Simulation summary

- gaseous ZrF2(NMe2), name: (dimethylamido)difluorozirconium: ωB97M-V//ωB97X-D3(BJ) Zr 4d character of the vertically ionized orbital 62 %, Zr 5s character of the vertically ionized orbital 34 %, r_rms (ionized orbital, vertical ionization) 1.6 Å
- gaseous ZrFCl2, name: dichlorofluorozirconium: ωB97M-V//ωB97X-D3(BJ) Zr 4d character of the vertically ionized orbital 68 %, Zr 5s character of the vertically ionized orbital 26 %, share of the vertical-ionization hole orbital not accounted for by the isolated atoms' occupied shells 5 %, r_rms (ionized orbital, vertical ionization) 1.5 Å